DFT results

Al₈HfY₃ (P3m1) (in the unit cell of Sc₃HfAl₈) was studied in r2SCAN+SOC, where its electronic density of states near the Fermi level (within about 0.4 eV) equals 0.446 states/eV per atom.
Ga5B3N6As2 (P3m1) was studied in WC, where its electronic density of states near the Fermi level (within about 0.4 eV) equals 0.071 states/eV per atom.
Within WC, TaTiC₂ (P4mm) is found to have an electronic density of states near the Fermi level (within about 0.4 eV) of 0.296 states/eV per atom.
Within SCAN+rVV10, Nb₂Se (P4/nmm) is found to have an electronic density of states near the Fermi level (within about 0.4 eV) of 0.550 states/eV per atom.
Within BEEF-vdW, PtPdFr₂O₄ (Amm2) is found to have an electronic density of states near the Fermi level (within about 0.4 eV) of 0.761 states/eV per atom.
Within r²SCAN, V₃Zr₃C₂N₄ (P3m1) is found to have an electronic density of states near the Fermi level (within about 0.4 eV) of 0.514 states/eV per atom.
Within r²SCAN, YZnMgSi₂ (Pmmm) is found to have an electronic density of states near the Fermi level (within about 0.4 eV) of 0.296 states/eV per atom and an ω_max(Γ) of the simulation cell of 466.4 cm⁻¹.
Within r²SCAN, Ge13C (I-4m2) (-1% biaxial strain in the (001) plane) is found to have an electronic density of states near the Fermi level (within about 0.4 eV) of 0.071 states/eV per atom, an E_strained − E_unstrained of 2.056 meV atom⁻¹ and an average in-plane stress (tensile positive) of -1.576 GPa.
Zr₃O₂S (P6₃/mmc) was studied in OFR2, where its electronic density of states near the Fermi level (within about 0.4 eV) equals 0.504 states/eV per atom.
Within r²SCAN, NbCa₅O₆ (C2/m) (+2.4% axial strain in the [100] direction) is found to have an electronic density of states near the Fermi level (within about 0.4 eV) of 0.513 states/eV per atom, an E_strained − E_unstrained of 4.410 meV atom⁻¹ and a uniaxial stress σ (positive in tension) of 4.494 GPa.
MoIr3 (P63/mmc) was studied in PBEsol, where its electronic density of states near the Fermi level (within about 0.4 eV) equals 0.628 states/eV per atom.
HfTaNbAl9 (Fmm2) was studied in GAM, where its electronic density of states near the Fermi level (within about 0.4 eV) equals 0.243 states/eV per atom.
Ga₃Rh₆Zr₂Hf (Immm) (under 7.5 GPa pressure) was studied in optB88-vdW, where its electronic density of states near the Fermi level (within about 0.4 eV) equals 0.300 states/eV per atom.
Within HSE06, La₆Sb₂Se₃S (C2) is found to have an electronic density of states near the Fermi level (within about 0.4 eV) of 0.409 states/eV per atom.
Within r²SCAN, Al3N2As (P3m1) (on the lattice of Ga3N2As) is found to have an electronic density of states near the Fermi level (within about 0.4 eV) of 0.090 states/eV per atom.
Within PBEsol+SOC, CdPbSe2 (P4/mmm) is found to have an electronic density of states near the Fermi level (within about 0.4 eV) of 0.203 states/eV per atom and an ω_max(Γ) of the simulation cell of 126.1 cm⁻¹.